Calculated properties

optB88-vdW//rev-vdW-DF2 gives the reaction Ru(EtCp)* → Ru(cyclo[C(CH2CH3)CCHCHCH])* + H* on Ru(10-15) (remark: this method puts whole depositions too far uphill) a reaction energy E_rxn, non-interacting separate adsorbates of 0.19 eV.

r2SCAN+rVV10//rev-vdW-DF2 gives the reaction Ti(NH2)Cl4* → Ti(NH)Cl4* + H* on N/Ti-terminated TiN(100) (remark: this method puts whole depositions too far uphill) a reaction energy E_rxn, non-interacting separate adsorbates of 0.74 eV.

r2SCAN+rVV10//rev-vdW-DF2 predicts that AlCl* → Al* + Cl* on Ir(111) (remark: this method puts whole depositions too far uphill) has a reaction energy E_rxn, non-interacting separate adsorbates of 0.99 eV.

optB88-vdW//rev-vdW-DF2 predicts that the dissociation of adsorbed HCO into adsorbed CO and H on the Ni/Si-terminated NiSi(111) surface (remark: not checked against measurements) has a reaction energy E_rxn, non-interacting separate adsorbates of 0.48 eV.

optB88-vdW//r2SCAN+rVV10 predicts that the reaction [C4H9O3P]H* + MoCl5 → [C4H9O3P]MoCl4* + HCl at a full inhibitor layer of butylphosphonic acid (bound by BuPO3H2 + OH* → PC4H10O3* + H2O; 3.4 per nm²), less one molecule per cell, on a-SiO₂ with a surface OH coverage of 4.1 per nm² (1.45 nm² of surface per supercell) (remark: not checked against measurements; a chelated product may be lower; one patch of a glass that a learned potential made; the slab has a lower form) has a reaction energy between isolated reactants and isolated products of -0.33 eV.

r2SCAN+rVV10//rev-vdW-DF2 gives ring-opening reaction of cyclo[C(O)CCHCHCCHCHCH₂]* to adsorbed CCHCHCCHCHCH₂CO over Rh(211) (remark: not checked against measurements; the slab's lower magnetic state isn't used) a reaction energy E_rxn, non-interacting separate adsorbates of -1.14 eV.

optB88-vdW//r2SCAN+rVV10 predicts that the reaction imidazole → N2C3H3* + H* (by N-H scission) on bare Mo(110) (1.12 nm² cell) (remark: not checked against measurements) has a ΔEr for forming the adsorbed products from the non-interacting reactants, with the surface annealed of -2.62 eV.

optB88-vdW//r2SCAN+rVV10 gives the reaction Ru(tmm)(CO)3 → Ru(tmm)(CO)2* + CO (Ru(tmm)(CO)3 = tricarbonyl(trimethylenemethane)ruthenium) at a full inhibitor layer of (dimethylamino)trimethylsilane (bound by SiMe3(NMe2) + H* → SiC3H9* + C2H7N; 2.5 per nm²), less one molecule per cell, on a-HfO₂ with a surface OH coverage of 6.7 per nm² (1.19 nm² of surface per supercell) (remark: not checked against measurements; one patch of a glass that a learned potential made) an energy change of reaction from isolated reactants to adsorbed products of 0.34 eV and a reaction energy between isolated reactants and isolated products of 0.67 eV.

r2SCAN+rVV10//rev-vdW-DF2 predicts that Ru(CH₃)F₄* + H* → RuF₄* + CH₄* on Al-terminated RuAl(100) (remark: this method puts whole depositions too far uphill) has a reaction energy E_rxn, non-interacting separate adsorbates of -0.47 eV.

r2SCAN+rVV10//rev-vdW-DF2 gives the reaction Si3H8* + Cl* → SiH3SiH2SiH2* + HCl* on Mo/Si-terminated tetragonal MoSi2(110) (remark: not checked against measurements; an adsorbate has partly split; a bond is so stretched that an adsorbate may be little more than its pieces) a reaction energy E_rxn, non-interacting separate adsorbates of 0.99 eV.

rev-vdW-DF2 predicts that the reaction cyclo[CH(O)CH2CHCHCHCH2CH2CH]* → cyclo[CH(O)CH2CHCHCHCHCH2CH]* + H* on Cu(111) (remark: not checked against measurements) has a reaction energy E_rxn, non-interacting separate adsorbates of 0.13 eV.

RPBE//r2SCAN+rVV10 gives the reaction H* + Br* → HBr(g) (recombinative desorption) at the two atoms of one dimer (Si-H and Ge-Br) on otherwise H-covered Si(001)-2×1 (2.36 nm² cell) (remark: not checked against measurements) a ΔE_rxn (separated products) of 2.06 eV, a reaction energy to the adsorbed products, before desorption of 2.24 eV and a desorption energy of the gas-phase product of -0.18 eV.

RPBE//rev-vdW-DF2 predicts that the reaction AlCpI* → AlI* + (Cp)* on Al-terminated Al3Ta(110) (remark: this method puts whole depositions too far uphill; the surface itself rearranges) has a reaction energy E_rxn, non-interacting separate adsorbates of 0.32 eV.

RPBE//rev-vdW-DF2 predicts that the decomposition of adsorbed Mo(NH₃)Cl₄ to adsorbed MoCl₄ and NH₃ over the Mo/N-terminated (001) surface of β-Mo₂N (remark: this method puts whole depositions too far uphill; the program warned about an electronic state) has a reaction energy E_rxn, non-interacting separate adsorbates of -0.06 eV.

ωB97M-V//r2SCAN+rVV10 gives the reaction [C2H5O]* + Hf(NMe2)4 → NMe2* + [C2H5O]Hf(NMe2)3 (Hf(NMe2)4 = tetrakis(dimethylamido)hafnium) at a full inhibitor layer of ethanol (bound by EtOH + OH* → C2H5O* + H2O; 5.4 per nm²), less one molecule per cell, on a-Al₂O₃ with a surface OH coverage of 7.2 per nm² (1.11 nm² of surface per supercell) (remark: not checked against measurements; one patch of a glass that a learned potential made; the slab has a lower form) an energy change of reaction from isolated reactants to adsorbed products of -0.74 eV.

rev-vdW-DF2 predicts that bond scission in SiCl₂* yielding SiCl* + Cl* on TiSi₂(111) (Strukturbericht C54, Si-terminated, 17.6 preadsorbed Si* per nm²) (slab area 1.36 × 10⁻¹⁴ cm² per cell) (remark: not checked against measurements; the surface itself rearranges; the layer rearranges into a lower form than its reference; an adsorbed state may be short-lived; the layer has a lower arrangement that the search missed; the search may have missed a lower arrangement of the layer) has a reaction energy E_rxn, non-interacting separate adsorbates of 0.05 eV.